Calculated properties

| Formula | Symmetry | System | Functional | Remark | Result |
|---|---|---|---|---|---|
| Cl-for-H exchanged 4H-SiC(0001) (3.1 per nm²) starting from one H on every top Si | - | removal of one surface atom as SiCl(g), periodic surface cell, 0.98 nm² in area | HSE06//r2SCAN+rVV10 | not checked against measurements; an upper bound; on the hexagonally stacked one of this polytype's two terraces | removal energy at the easiest site found, with any ligands taken from the surface 9.35 eV |
| Si vacancy with added H near the interface of HfO2/SiO2 on Si(001) | - | distance from interface 1 3.0 Å, within Si, upper (001) face adjoining SiO2 | TASK | one site in one model; shallow levels aren't counted | stable charge state at the Si VBM 0.00 e; q(EF = EC), Si -1 e |
| TaC | Fm-3m | Ir migration by the vacancy mechanism, on C's site, paired with a vacancy of C, rich limits set by the pure elements or spontaneous vacancies, ignoring other compounds | RPBE on r2SCAN geometries | the same calculation in r2SCAN missed its lab check; diffusion in real samples may be far faster | diffusion activation energy at the equilibrium vacancy concentration under Ta-rich conditions 2.66 eV; diffusion activation energy at the equilibrium vacancy concentration under C-rich conditions 3.07 eV |
| α-cristobalite SiO2(101) slab terminated by 4.9 single Si–OH groups per nm² of surface | - | etch step (*CH2)Si(CH3)3 + HF(g) + NH3(g) → *CH3 + NH3(g) + SiF(CH3)3(g) (HF breaking the last Si-C back bond, with NH3 as the proton's relay), simulation box with 1.63 nm² in-plane area | r2SCAN+rVV10 | - | ZPE contribution to E_coads of both molecules before reaction 0.16 eV; ZPVE term in ΔEr (sep. reactants → sep. products) 0.10 eV |
| amorphous In-Ga-Zn oxide (In:Ga:Zn = 3:2:1) | - | O atom (neighbours Ga at 1.80 Å (which has 4 O), Ga at 1.88 Å (5 O), Ga at 1.96 Å (6 O)), defect-free, quenched sample 2, 1 eV broadening, energy scale calibrated to ZnO's measured peak | r2SCAN with half a core hole | not checked against measurements; a learned potential made the glass | σ_peak (O K-edge absorption, 1st of 4 peaks) 1.05 Mb; X-ray absorption cross-section σ at the 2nd of 4 O K-edge peaks 1.41 Mb; maximum cross-section of the 3rd of 4 peaks in the O K-edge absorption spectrum 0.78 Mb; O K-edge XAS peak cross-section (peak 4 of 4) 0.50 Mb |
| gaseous GaCl2(dmae) | - | name: dichloro(2-dimethylaminoethoxo)gallium | G0W0@ωB97X-D3(BJ)//ωB97X-D3(BJ) | not checked against measurements | EB of occupied level 8 (numbered from the HOMO, degenerate levels grouped) 13.8 eV; EB of occupied level 9 (numbered from the HOMO, degenerate levels grouped) 14.5 eV; EB of occupied level 10 (numbered from the HOMO, degenerate levels grouped) 15.3 eV; EB of occupied level 11 (numbered from the HOMO, degenerate levels grouped) 15.4 eV; EB of occupied level 12 (numbered from the HOMO, degenerate levels grouped) 16.1 eV; EB of occupied level 13 (numbered from the HOMO, degenerate levels grouped) 17.1 eV |
| zinc blende Si0.5Ge0.5 | - | complex formed by B substituting for Si and F in an interstitial position (B(Si)–F(i)), an ordered alloy, charge -1, spin 1/2, about C3v symmetry, nucleus: F with 1 B at 1.43 Å, part of the defect, 2.2 Å from the atom with the most spin | r2SCAN on HSE06 geometries | this charge is never the stable one; probably depends on the cell's size; in a test radical the isotropic part was over 25% off the all-electron value | ¹⁹F isotropic hyperfine interaction A_iso 392 MHz; axial component b of the fluorine-19 hyperfine interaction (A∥ = a_iso + 2b) 16.9 MHz |
| N-decorated O vacancy near the interface of amorphous Hf0.5Zr0.5O2 on amorphous SiO2 | - | a-Hf0.5Zr0.5O2 side of interface 1, d = 1.2 Å | HSE06 | one site in one model; the defect moves or rebonds away from this site; includes a wider rearrangement of the stack; not checked against measurements | binding energy Eb referenced to an isolated N atom, positive for a bound state, with the defect charge unchanged at +1 4.03 eV |
| WO3 (tungstic oxide) | P2_1/c, monoclinic | Cd substituting for W (Cd(W)) | r2SCAN with HSE06 band edges | - | lowest value of q among the stable charge states -4 e |
| W on the Ni site at the coincidence interface between NiAl(110) and O-terminated α-quartz SiO2(0001) | - | substitutional on Ni (1.7 Å from the interface plane, one solute per 1.74 nm²), 15:8 commensurate cells, misorientation 30°, SiO2 strains 2.9% and 0.8% | r2SCAN | not checked against measurements; an idealized interface, with no sites tried inside the SiO2; the partner has distorted | bulk-to-segregation-site energy difference for the solute, substitutional in bulk NiAl as reference (negative = exothermic segregation) -0.71 eV |
| amorphous Ga-Zn-O with Ga:Zn = 1:2 | - | O atom (bonded to 1 Ga and 3 Zn; 2.92 Å from the defect) at an O vacancy holding one H (charge -1; as H on metal; the missing O was bonded to 2 Ga and 1 Zn; nearest metals Zn at 1.8 Å, Ga at 1.9 Å, Ga at 2.1 Å, Zn at 2.7 Å and Ga at 3.4 Å) | r2SCAN | not checked against measurements; a learned potential made the glass; metals trap two of the electrons, and in HSE06 such forms are almost never as stable as charge +1; without the cell's charged background, about 0.2 eV higher per unit of positive charge; with the core hole its sign may differ | initial-state contribution to the O 1s binding energy shift from the average over O atoms in the defect-free film 0.19 eV; initial-state oxygen 1s core-electron binding energy minus that of the same atom without the defect -0.26 eV |
| wurtzite aluminium nitride | P6_3mc, hexagonal | complex formed by Li substituting for Al and a missing N atom (Li(Al)–v(N)), charge -2, spin 1/2, about Cs symmetry, nucleus: N with 4 Al at 1.88 to 1.92 Å, 1.92 Å from the atom with the most spin, mean of 2 alike | PBEsol on HSE06 geometries | - | isotropic part of the nitrogen-14 hyperfine tensor 16.3 MHz; dipolar hyperfine coupling T of ¹⁴N (A∥ = A_iso + 2T) 1.18 MHz; ¹⁴N NQCC 0.12 MHz; Voronoi spin population of the atom 0.030 electrons |
| amorphous multicomponent oxide with In, Ga and Zn cations in a mole ratio of 1:1:4 | - | H atom (neighbours Ga at 1.61 Å (which has 3 O), Zn at 1.80 Å (3 O); nearest O at 2.78 and 2.81 Å) at an O vacancy holding one H (charge -1; as H on metal; the missing O was bonded to 1 In, 1 Ga and 2 Zn; nearest metals Ga at 1.9 Å, Zn at 2.1 Å, In at 2.4 Å, Zn at 2.6 Å and In at 3.3 Å) | r2SCAN | such values missed their lab check, which had only other elements; a learned potential made the glass; it may ionize in a larger cell; metals trap two of the electrons, and in HSE06 such forms are almost never as stable as charge +1 | ²H QCC (C_Q) 0.069 MHz; EFG tensor asymmetry 0.34 |
| interstitial O atom near the interface of a SiO2 layer on Si(001) | - | 0.4 Å into Si, measured from interface 1, 2 Si bonds (q = +2), 2 Si bonds (q = -2) | HSE06 | one site in one model; one charge is only metastable; includes a wider rearrangement of the stack; its rebonding leaves an atom further out short of a bond; the defect moves or rebonds away from this site; this method missed its lab check | (0/-2) charge transition level above the VBM of amorphous SiO2 5.89 eV; EC − Et (0/-2, a-SiO2) 1.58 eV |
| monoclinic ZrO2(-111) hydroxylated to 4.5 bridged OH groups/nm² | - | surface Zr atom (bonded to 6 O, and to N of the adsorbate; 1.6 Å below the adsorbate-free surface's top heavy atom) beside intact adsorbed N2H4, adsorbate coverage of 0.75 per nm² | r2SCAN ΔSCF on r2SCAN+rVV10 geometries | its lab check passed, but had no case like this; its calibration, in a metal, may not carry over; less sure for a transition metal in a compound | binding energy Eb of the zirconium 3d5/2 level with respect to the vacuum level of the surface without adsorbates (calibrated to one measured line) 185.84 eV |
| 2×1-reconstructed Ge(001), otherwise Cl-terminated | - | reaction Br* + H* → HBr(g) (recombinative desorption) at the two atoms of one dimer (Ge-Br and Sn-H), slab model with a 2.56 nm² lateral cell | rev-vdW-DF2//r2SCAN+rVV10 | r2SCAN+rVV10 missed its lab check on barriers | activation energy barrier (Ea) 1.02 eV; barrier for the back reaction of the adsorbed products 0.29 eV; energetic span δE, max(Ej − Ei) with state j after state i, desorption included 1.26 eV |
| OH⁻-induced Si–Si cleavage of SiH2(SiH3)-SiH3 in water (cluster model for Si) | - | no further explicit waters, etchant at 1 mol/L, associative path | ωB97M-V/SMD//B3LYP-D4 | this method missed its lab check; no saddle was found, so a constrained structure stands in for it; with so few waters the separated reactants lie too high, so the etchant seems too reactive | Gibbs free energy of TS2 (Si–Si bond cleavage) relative to the separated reactants at 25 °C -5.2 kJ mol⁻¹ |
| gas-phase reaction of Sn(N(CH3)2)4 with SiH4 to form Sn(N(CH3)2)3(SiH3) and HN(CH3)2 | - | - | ωB97M-V//ωB97X-D3(BJ) | - | ratio of the Eckart tunneling-corrected to the uncorrected rate constant for the highest TS at 100 °C 1; ratio of the Eckart tunneling-corrected to the uncorrected rate constant for the highest TS at 200 °C 1; ratio of the Eckart tunneling-corrected to the uncorrected rate constant for the highest TS at 300 °C 1; ratio of the Eckart tunneling-corrected to the uncorrected rate constant for the highest TS at 400 °C 1 |
| transition state for gas-phase oxidative addition of H2O to IrCl3 to give IrH(OH)Cl3 | - | on the triplet surface | ωB97X-D3(BJ) | - | breaking O–H bond length 1.51 Å; MBO of the breaking O–H bond 0.25; incipient Ir–O bond distance 1.98 Å; Mayer bond order of the forming Ir-O bond 0.80; incipient Ir–H bond distance 1.59 Å; Mayer bond order of the forming Ir-H bond 0.71 |
| amorphous Zr2Al2O7 | - | reaction Zr-O + NH3 → Zr-NH2 + H-O of one molecule with one Zr-O bond, at one 2.17 Å bond picked for a low transition state, with the attacked Zr bonded to 7 O, and the leaving O to 1 Al and 2 Zr at angles of 99° and 138° to the bond, before the molecule comes | r2SCAN+rVV10 | a learned potential made the glass | Bader charge on Zr at the site of attack 2.66 e; partial charge (Bader) on the leaving O -1.44 e |
| Ia-3 In2O3 with 4.8×10²⁰ Mo atoms/cm³ occupying 1.56% of the In positions | - | neutral dopants periodically arranged on sites of symmetry -3 with 6-fold oxygen coordination, undoped lattice constants from r2SCAN, SOC omitted | TASK on r2SCAN geometries | not checked against measurements; another form is close in energy, and other methods may prefer it; dopant states pin the Fermi level, so the carrier count is an estimate | atom-projected weight of Mo at the conduction band edge EC 14 %; energy of the minority-spin conduction band edge relative to the majority-spin edge -0.031 eV |
| excess La atom in non-crystalline Y2Si2O7 | - | charge state +2, ground-state site in each structural model, averaged over models | r2SCAN | a learned potential made the glass; charge or spin leaves the guest in some cells | net atomic charge of La from Bader analysis 2.14 e; total magnetic moment 1 Bohr magnetons |
| ordered Hf0.5Zr0.5O2 | Pc, monoclinic | Sb substituting for Hf (Sb(Hf)), spin-polarized, total moment 1 μB at charge state 0 and 0 μB at charge state -1 | HISS | one charge is never the lowest (negative U); such values missed their lab check | vertical emission energy for radiative electron capture at charge state 0 1.63 eV; E_abs for electron photoemission to the conduction band from q = -1 (vertical) 4.27 eV |
| Ti/m-HfO2(-111) (single adatom, clean surface) | - | adsorption only, no surface reaction | HSE06+D3(BJ)//r2SCAN+rVV10 | the same calculation in r2SCAN+rVV10 missed its lab check; rests on an intact structure that is metastable against reacting with the surface | atomic binding energy to the surface, referenced to the atom in vacuum (positive if bound) 2.65 eV |